First-principles data

Formula  Symmetry  Case  Method  Remark  Surface energy [J/m²]
Ca2Rh(111) surface  Fm-3m  3.9 Å film  r2SCAN  -  0.59
BaBiGePt2(100) surface  P21/m  9.5 Å film  PET-OMAD-S (machine-learned potential)  -  0.55
Pd3Sc2Sn2(11-20) surface  R3m  9.1 Å film  PET-OMat-S (machine-learned potential)  -  1.07
Ag2Ca4Sr(001) surface  P21/m  8.2 Å film  r2SCAN  -  0.53
BaScAuTe3  P21/m  (010) surface, 13.0 Å film  LDA  doubtful: it includes the strain energy of another functional's geometry  0.55
BPt(100) surface  I4/mmm  9.5 Å film  HISS+SOC  doubtful: it includes the strain energy of another functional's geometry  2.30
Cd3S2Te  P3m1  (11-20) surface, 4.3 Å film  PBEsol  -  0.26
Mn4GaC2As  P-6m2  (11-20) surface, 4.4 Å film  PET-OMat-S (machine-learned potential)  -  1.67
Mg5Se4Te(100) surface  I-4m2  8.6 Å film  HSE06  -  0.43
AgHgRbTe2(100) surface  C2/m  20.6 Å film  mBEEF  doubtful: it includes the strain energy of another functional's geometry  0.14
Co3Ti4(0001) surface  P63/m  8.4 Å film  vdW-DF-cx  doubtful: it includes the strain energy of another functional's geometry  2.63
AuCsSe3(001) surface  C2/c  10.6 Å film  HSE06  -  0.07
AgIrMoW(010) surface  Pmm2  11.2 Å film  HSE06  doubtful: it includes the strain energy of another functional's geometry  2.23
CoNi2Pd(11-20) surface  P3m1  3.9 Å film  PBEsol  -  2.34
BrCl6Cs2Cu(100) surface  I4/mmm  15.0 Å film  SG4  doubtful: it includes the strain energy of another functional's geometry  0.08
CoPt2Cu  R3m  (11-20) surface, 4.0 Å film  PET-OMat-S (machine-learned potential)  -  1.99
N4W3Zr3(100) surface  C2  15.7 Å film  MACE-MPA-0 (machine-learned potential)  -  1.73
CdTe3Zn2(100) surface  Cmc21  19.7 Å film  PBEsol  -  0.28
Pd2TeSe6  P-31m  (0001) surface, 14.5 Å film  PBEsol  -  0.27
Co3Ga2V(110) surface  P4/mmm  11.4 Å film  HSE06  doubtful: it includes the strain energy of another functional's geometry  1.99
Mo5W2(001) surface  I4/mmm  11.0 Å film  EAM (force field)  -  2.44
Rh2SnY3(101) surface  P4/mmm  9.7 Å film  PET-OMAD-S (machine-learned potential)  -  1.32
SiTa2(100) surface  Pnma  10.1 Å film  PET-OMat-S (machine-learned potential)  -  2.93
Cd2HgTe3(010) surface  Imm2  6.9 Å film  LDA  doubtful: it includes the strain energy of another functional's geometry  0.35
Cu4Si2Ti3(10-10) surface  P-62m  15.7 Å film  HISS  doubtful: it includes the strain energy of another functional's geometry  2.44
InGa4NAs4  Cm  (010) surface, 3.9 Å film  PBEsol  -  0.43
Ba3NSn(11-20) surface  P63/mmc  15.1 Å film  vdW-DF3-opt2  doubtful: it includes the strain energy of another functional's geometry  0.54
Au2MnSn6(001) surface  Immm  21.4 Å film  r2SCAN  doubtful: it includes the strain energy of another functional's geometry  0.48
BiSc5(100) surface  Cmmm  4.5 Å film  SevenNet-0 (machine-learned potential)  -  0.95
O2Ru(001) surface  C2/m  10.8 Å film  TM  doubtful: it includes the strain energy of another functional's geometry  1.16
BaCdS2(001) surface  Pnma  13.8 Å film  HSE06  doubtful: it includes the strain energy of another functional's geometry  0.47
CoPdPtV(100) surface  I-4m2  7.5 Å film  SevenNet-l3i5 (machine-learned potential)  -  1.91